First-principles data

According to DD-PBE0, two H trapped at one O vacancy in amorphous In–Zn–O with an In:Zn cation ratio of 1:1 (remark: a learned potential made the glass; not checked against measurements) has a standard deviation over sites of the reaction energy per H of filling the vacancy from H2 gas (charge 0 when empty and 0 when filled, Fermi level at the conduction band minimum) of 0.16 eV.

According to DD-PBE0, V_O + H, one H captured by an O vacancy, in amorphous InGaSnZnO (In:Ga:Sn:Zn = 2:1:1:2) (remark: a learned potential made the glass; not checked against measurements) has a standard deviation over sites of the reaction energy per H of filling the vacancy from H2 gas (charge 0 when empty and +1 when filled, Fermi level at the conduction band minimum) of 0.31 eV and a standard deviation over sites of the reaction energy per H of filling the vacancy from H2 gas (charge +2 when empty and +1 when filled, Fermi level at the conduction band minimum) of 0.53 eV.

According to HISS, H_O (one H on an O site) in amorphous In-Ga-Sn oxide with In:Ga:Sn = 1:1:1 (remark: a learned potential made the glass; not checked against measurements) has a standard deviation over sites of the reaction energy per H of filling the vacancy from H2 gas (charge 0 when empty and +1 when filled, Fermi level at the conduction band minimum) of 0.64 eV and a standard deviation over sites of the reaction energy per H of filling the vacancy from H2 gas (charge +2 when empty and +1 when filled, Fermi level at the conduction band minimum) of 0.31 eV.